Simulation summary

hexagonal NaBaSb (P6̄2m) by r²SCAN+rVV10 => formation energy -1.07 eV per atom
orthorhombic Ti₆Zn₅Ga (Cmmm) by r2SCAN => formation energy -0.27 eV per atom
orthorhombic K₃NbO₂S₂ (Fmm2) by r²SCAN+rVV10 => formation energy -1.95 eV per atom
CaIr2P2 (P3221) by r2SCAN => formation energy -1.03 eV per atom
cubic Ho₄CoCd (F4̄3m) by r2SCAN => formation energy -0.23 eV per atom
monoclinic RbAcPtO₃ (C2/m) by r2SCAN => formation energy -2.11 eV per atom
Y3RhIr2ZnSn2 (Amm2) by r2SCAN => formation energy -0.84 eV per atom
Y3Si2S8At (C2/c) by r2SCAN => formation energy -1.59 eV per atom
cubic NbMnCoRu (F4̄3m) by r2SCAN => formation energy -0.24 eV per atom
triclinic C₁₇H₁₁Cl₂N₃O (P1̄) by r²SCAN+rVV10 => formation energy -0.01 eV per atom
monoclinic CePr₃Pm₂N₆ (C2/m) by r2SCAN => formation energy -1.61 eV per atom
triclinic CrTcO₄Cl (P1̄) by r²SCAN+U => formation energy -1.68 eV per atom